DFT results

According to an optimally tuned hybrid (PBE-based, with a spin-orbit correction), thortveitite-type magnesium pyroarsenate has a calculated band gap indirectness (E_dir − Eg) from the optimally tuned hybrid of 0.00 eV. According to r2SCAN, Cs2In2O5 (#5) has a D_calc of 5.05 g/cm3 and an E_coh of 3.67 eV/atom. At the r2SCAN level, the (100) surface of AgMg2InS4 (Cm) (remark: may be polar) shows a surface energy per unit area of 0.58 J m⁻². At the r2SCAN level, Hf4AsN4Te (#65) shows a D_calc of 9.48 g/cm3, an E_coh of 6.45 eV/atom and an electronic DOS g(EF) of 0.10 per eV per atom. At the r2SCAN level, Cd2Li3SbO6 (#12) shows an optical dielectric constant calculated with r2SCAN of 3.69. According to HSE06, LaLu(CN2)3 (R3c) has a calculated minimum vertical gap between the valence and conduction bands of 5.26 eV. At the the study of adsorption in the RPA (on RPBE's orbitals and structures) level, Pd2MgLi2 (11-20) (#166) shows an energy of on-top H relative to its most favourable other adsorption site in the random phase approximation of 0.41 eV. At the r2SCAN level, the (0001) surface of Ti4Nb2HgB10O2 (P-6m2) shows a work function of 4.66 eV. According to r2SCAN, In2Cr3O12 (Pbcn) has an atomic volume of 16.3 Å³ per atom. According to r2SCAN, GaNi3Mn2 (#139) has a shear modulus μ of 63 GPa and an E of 167 GPa. According to r2SCAN, SnRhLi (010) (#63) (remark: on (010), next to Sn) has an energy barrier for dissociating gaseous H2 on the surface (r²SCAN) of 1.25 eV, a r²SCAN barrier height ΔE‡ for dissociating adsorbed H2 of 1.33 eV, an energy of the H2 dissociation transition state with the r2SCAN functional of 1.25 eV and an EFS(H2 dissociation, adjacent fragments, r²SCAN) of 0.54 eV. According to r2SCAN, InCuIrCoHf3Sb2 (#156) has a formation enthalpy of -0.62 eV/atom.